{"compound": "Co(0001), with a full layer of H in fcc hollows", "system": "band of the in-plane vibration of H bonded to three Co (the 2nd highest in wavenumber of 4 such; 19 modes per cell), slab model with a cell area of 0.8 nm²", "method": "rev-vdW-DF2", "remark": "not checked against measurements", "integrated IR absorption intensity per cell, polarised along the surface normal [km/mol]": 0.8}
{"compound": "gaseous GaMe3(PH3)", "system": "name: trimethyl(phosphine)gallium", "method": "PBE0-D3(BJ)//ωB97X-D3(BJ)", "remark": "not checked against measurements; the ion is at best metastable", "anion vertical detachment energy [eV]": 0.97}